First-principles data

| compound | space group | case | method | remark | substitutional energy [eV] |
|---|---|---|---|---|---|
| Li2GeO3 | Cmc2_1 | silicon atom occupying a germanium lattice site (SiGe), 1 in 6 | PET-OMat-S (machine-learned potential) | - | -3.3 |
| Ga4As3P | P-43m | sulfur atom occupying a phosphorus lattice site (SP), 1 in 4 | DFT (PBE) | doubtful | 0.5 |
| molybdenite (MoS2) | P6_3/mmc | scandium atom occupying a molybdenum lattice site (ScMo), under +0.75% of biaxial strain in the (0001) plane, 1 in 8 | r2SCAN+rVV10 | doubtful | 0.6 |
| ZrAl3 | C2/m | W substituting for Zr, 1 in 8 | AM05 | doubtful: it includes the strain energy of another functional's geometry | 2.2 |